Calculated properties

## Pnma Ni2Si(001) on C2/m Ga4GeO8(001)
r2SCAN+rVV10 results
shortest interfacial contact distance: 1.72 Å
interface dipole potential step ΔV: -1.17 eV

## fcc Pt(100)/orthorhombic CoAsS(010)
r2SCAN+rVV10 results
shortest interfacial contact distance: 2.23 Å
interface dipole potential step ΔV: 0.507 eV

## cubic V$_3$Si(100)/orthorhombic Ba$_5$Sb$_4$(001), fit 2
r2SCAN+rVV10 results
shortest interfacial contact distance: 2.63 Å
interface dipole potential step ΔV: 1.96 eV

## R-3m Ti5Al2C3(0001) on Pnma Bi2S3(100)
r2SCAN+rVV10 results
shortest interfacial contact distance: 2.36 Å
interface dipole potential step ΔV: 0.559 eV